GaPS₃Se [P1, triclinic] | DFT (r2SCAN) | lattice constant a 5.602 Å | lattice constant b 5.707 Å | lattice constant c 5.930 Å | density 3.212 g/cm³ | mean distance to the nearest neighbour 2.117 Å | mean distance from Ga to its 4 nearest neighbours 2.331 Å